DFT results

| formula | symmetry | method | net magnetic moment [μB per atom] |
|---|---|---|---|
| CsSbP2S6 | P3, no. 143 | r2SCAN+rVV10 | 0.0 |